Computed values

compound	space group	system	method	remark	result
bare (110) surface of rutile TiO₂	-	etch step ClF3(g) → ClF2 (on 1 O) + F (on 1 Ti) (ClF3 breaking its Cl-F bond), 1.15 nm² surface cell	HSE06-D3(BJ)//r2SCAN+rVV10	not checked against measurements; sensitive to the slab's thickness	adsorption energy of the reactant in the initial state, negative when bound -0.71 eV; reaction energy relative to the separated reactants -1.79 eV
gas-phase InCl₃ + Si₂H₆ silylation product complex before separation into In(SiH₃)Cl₂ and SiH₃Cl	-	total electron spin 0	ωB97X-D3(BJ)	-	r(In–Cl) of the scissile bond 2.75 angstrom; Mayer bond index of the In-Cl bond that the reaction cleaves 0.27; internuclear distance R(Si-Si) of the bond that undergoes scission 5.75 angstrom; bond order (Mayer) of the cleaving Si–Si bond 0.00; In-Si internuclear distance for the bond formed in going from reactants to products 2.52 angstrom; MBO of the In–Si bond that forms in the reaction 0.94
electron-impact cracking of CF₃OCF=CF₂ gas to CF₂OCFCF₂⁺ + F + 2e⁻	-	parent molecule: perfluoro(methyl vinyl ether)	PBE0-D3(BJ)//ωB97X-D3(BJ)	-	minimum energy thermochemically required for the reaction at 0 K 13.25 eV
amorphous InGaZnO4 (cooled at 270 K/ps)	-	hydroxyl's H at interstitial H (charge -1; with two electrons trapped on metals)	HSE06 on r2SCAN geometries	such values missed their lab check, which had only other elements; a learned potential made the glass; some sites may ionize in a larger cell; some sites aren't minima in HSE06; most sites include a lasting rearrangement of the glass; most sites are probably less stable than at charge +1	average absolute value of C_Q(²H) across 32 sites 0.248 MHz; lowest absolute value of C_Q(²H) across 32 sites 0.105 MHz; unsigned quadrupolar coupling C_Q of the ²H nucleus, greatest value among 32 sites 0.319 MHz; 1σ scatter of absolute ²H C_Q values over 32 sites 0.053 MHz; mean magnitude of the ²H quadrupolar coupling constant C_Q over the 3 sites whose O is bonded to 2 Ga and 1 Zn 0.238 MHz; size of the quadrupole coupling C_Q of ²H (mean over the 4 sites where its O is bonded to 2 In) 0.230 MHz
SiO₂ (amorphous, F coverage 4.1 nm⁻²)	-	etch step (*O)SiF3 + CH3F(g) → *OCH3 + SiF4(g) (CH3F breaking the last Si-O back bond; once the site has reacted with 1 HF), Si site with initial Si-F bond lengths of 1.56, 1.57 and 1.57 Å and Si-O of 1.61 Å, cleavage of the 1.61 Å bond, 1.45 nm² surface cell	rev-vdW-DF2//r2SCAN+rVV10	not checked against measurements; a better way to the gas may need less; one patch of a glass that a learned potential made; one site of one small amorphous model; the surface is metastable, as it has a lower form	E_des of the gaseous product 0.32 eV
clean W(110)	-	reaction [C5H7O2]* + Mo(C6H6)2 → [C5H7O2]Mo(C6H6)* + C6H6 at a full inhibitor layer of acetylacetone (enol) (bound by Hacac → C5H7O2* + ½ H2; 2.7 per nm²), 1.48 nm² supercell	r2SCAN+rVV10	not checked against measurements; a spectator ligand has slipped on or left its metal; a structure isn't fully relaxed	ΔE_rxn (separated reactants → separated products) 0.02 eV
clean (1̄11) face of ZrO₂ in the monoclinic phase	-	Si atom (bonded to 3 C and Cl) of intact adsorbed SiMe3Cl, coverage = 0.75/nm2	HSE06 ΔSCF on r2SCAN+rVV10 geometries	its lab check passed, but had no case like this; at best metastable, as a reacted form is lower	binding energy Eb of the silicon 2p3/2 level with respect to the vacuum level of the surface without adsorbates (calibrated to one measured line) 106.85 eV
elementary step CH₃NH₂* + * → CH₃NH* + H* on Rh(111)	-	-	r2SCAN+rVV10//rev-vdW-DF2	not checked against measurements; the slab's lower magnetic state isn't used	surface reaction energy ΔE, each adsorbate in its own cell 0.03 eV
SiO₂ on (001) silicon (model 3)	-	Si atom (bonded to 1 F at 1.59 Å, 2 O at 1.62 to 1.63 Å and 1 Si at 2.28 Å; bonded to the added F; 0.4 Å into the amorphous SiO2 from the interface) at a regular Si-Si bond with added 2 F (charge 0; 0.6 Å into the Si from the interface) in a stack	HSE06 ΔSCF	atoms' shifts narrowly missed their lab check; one small model of the interface; atoms move off their sites; the frozen core made Si's shifts 12% too large in test molecules; includes this model's interface dipole	Si 2p binding energy shift with respect to the average in the interior of defect-free silicon 2.90 eV
reaction Ni(iPr-amd)2* → Ni(CH3CH(CH2)NC(CH3)NCH(CH3)CH3)(iPr-amd)* + H* on Al/Ni-terminated NiAl(110) precovered with 21.9 Ni per nm²	-	1.64 nm² cell, iPr-amd: N,N'-diisopropylacetamidinate	r2SCAN+rVV10//rev-vdW-DF2	the same calculation in rev-vdW-DF2 missed its lab check on clean surfaces' barriers; may include the slab's own magnetism; the barrier may be far too high, as the path may not begin at the reactant's lowest pose	activation barrier relative to the adsorbed reactant 0.80 eV
Si2N2O	Cmc21	Al on Si's site next to a vacancy of N, charge 0	DFT-r2SCAN	such values missed their lab check	initial-state ΔEB(N 1s), defective minus perfect crystal, for a single atom 3.7 Å from the defect centre (lower signed value of 2 site types there) 0.15 eV; N 1s BE shift vs. defect-free bulk in the initial-state approximation (single atom 3.7 Å from the defect centre, higher-valued of 2 environments at this distance) 0.23 eV
amorphous WO₃ with an OH density of 4.1 nm⁻², as a model of native W oxide	-	reaction O-H* + HfCl4 → O-HfCl3* + HCl at a full inhibitor layer of acetic acid (bound by AcOH + OH* → C2H3O2* + H2O; 3.4 per nm²), 1.46 nm² supercell	optB88-vdW//r2SCAN+rVV10	not checked against measurements; from a constrained structure, not a true saddle; one patch of a glass that a learned potential made	TS energy relative to separated reactants 0.24 eV; reaction barrier from the adsorbed state 1.67 eV; change in transition-state energy due to the inhibitor (inhibited − uninhibited, most favorable site on each) 1.03 eV
Σ11 (113)[1-10] symmetric tilt grain boundary in rock-salt ZrN	-	-	DFT-r2SCAN	-	minimum N-N internuclear distance 2.88 angstrom; minimum N–Zr separation 2.06 angstrom; minimum Zr-Zr internuclear distance 3.12 angstrom
orthorhombic iridium monosilicide	Pnma	randomly distributed substitutional Si on Ir sites, Ir-site fraction 24%, overall site fraction 12.0/100	DFT-PBEsol	a cell changed shape, which a film might not allow	density of states at the Fermi level 0.22 states/(eV atom)
wurtzite gallium nitride	P6₃mc	point defect Tiᵢ, charge +1, spin 3/2, about C3v symmetry, nucleus: Ga with 4 N at 1.84 to 2.05 Å and 1 Ti at 2.34 Å, 2.34 Å from the atom with the most spin, mean of 3 alike	PBEsol on HSE06 geometries	the ground state is unsure	nuclear quadrupole coupling constant (NQCC) of gallium-69 -57.1 MHz; ∫(ρ↑ − ρ↓) dV over the atom's Voronoi cell 0.063 electrons
Ir(111), with a quarter layer of O in fcc hollows (2×2)	-	C atom (bonded to 3 H and Si; C-Si 1.86 Å; one of 3 alike) of intact adsorbed SiMe4, coverage 0.98 per nm²	RPBE ΔSCF on r2SCAN+rVV10 geometries	its lab check passed, but had no case like this; the hole is probably overscreened in this small cell	carbon 1s electron binding energy below the Fermi level after calibration against a single experimental peak 283.69 eV